DFT results

The reaction Ge2H6(g) + Cl* → GeH3* + GeH3Cl(g) (exchange with a surface group; the two bonds swap partners) at a surface Sn atom next to Ge on Cl-covered Ge(001)-2×1 (2.56 nm² cell) was studied in r2SCAN+rVV10 (remark: other bonds change too), where its length of the new Ge-Sn bond in the product equals 2.61 Å.